DFT results

crystal  space group  method  remark  result  experiment
Cu2Al2SiGeSe8  C2  DFT (r2SCAN)  -  effective mass of electrons 0.65 m_e  -
Be2GeSiAs4  I-4  hybrid DFT (HSE06)  -  a-axis length 7.575 Å; lattice parameter b 10.72 Å; c-axis length 5.357 Å; calculated density 4.516 g/cm³; average nearest-neighbor distance 2.285 Å  -
CaAl2Sb  P4/mmm  DFT (LDA)  doubtful  avg. Fermi velocity v_F 7.140 10⁵ m/s  -
gamma-manganese(IV) oxide  C2/m  DFT-PBEsol  not the ground state  B_0 165 GPa  MnO2 (pyrolusite, P42/mnm): bulk modulus 260 GPa (isothermal)